Calculated properties

α-cristobalite SiO2(101) slab terminated by 4.9 single Si–OH groups per nm² of surface, etch step (*CH2)Si(CH3)3 + HF(g) + NH3(g) → *CH3 + NH3(g) + SiF(CH3)3(g) (HF breaking the last Si-C back bond, with NH3 as the proton's relay), 1.63 nm² surface cell | r2SCAN+rVV10 (remark: this method missed its lab check on barriers; a barrierless path may exist; the saddle covers only part of the step) | activation energy from the adsorbed state 1.87 eV | transition-state energy relative to the separated reactants 0.24 eV | activation energy of the reverse reaction starting from the adsorbed products 2.58 eV